Q: What does r2SCAN give for the (01-12) facet of rhombohedral platinum monoboride (PtB) [R-3m]?
A: The γ_surf is 1.50 J/m2.

Q: What does r2SCAN give for the (310) surface of Y2MgTe4 [Fd-3m]?
A: The γ_surf is 0.50 J/m2.

Q: What does r2SCAN give for the (103) facet of tetragonal Sc2Mn3RhSi4 [P-4m2]?
A: The γ_surf is 1.59 J/m2.

Q: What does r2SCAN give for the (10-10) facet of trigonal Pt2Au [P-3m1]?
A: The γ_surf is 1.49 J/m2.